First-principles data

free-standing (011) slab of polar orthorhombic (Pca21) Hf0.5Zr0.5O2 with 12 cation layers, c as the polar axis, Hf and Zr alternating plane by plane, 37 Å² slab cell with 1 × (F replacing O on its negative face plus F⁻ added on its positive face); r²SCAN on r²SCAN+rVV10 geometries (remark: not checked against measurements; rough, as the bare film leaves this phase); ΔE per added surface charge pair vs. the bare slab (HF consumed, H2O released, ΔE < 0 is favorable) -2.606 eV
free-standing (001) slab of polar orthorhombic (Pca21) ZrO2 with 6 cation layers, polar along c, each face with 1 NH in place of 1 O per 27 Å² surface cell, polarity labels refer to the as-cut slab; r²SCAN+rVV10 (remark: not checked against measurements; the film left that phase as it relaxed, and what it became depends on the search; rough, as the bare film leaves this phase); ΔE per O → NH substitution vs. the bare slab (NH3 in, H2O out, negative if favorable) 0.863 eV
free-standing (001) slab of polar orthorhombic (Pca21) HfO2 with 8 cation layers, polar c axis, 26 Å² surface cell with 2 H2O adsorbed per face and 1 H⁺ moved from the P+ face to the P− face; r²SCAN+rVV10 (remark: not checked against measurements; rough, as the bare film leaves this phase); change in total energy per cell when the adsorbate-free film takes up H2O (negative if stabilizing) -6.626 eV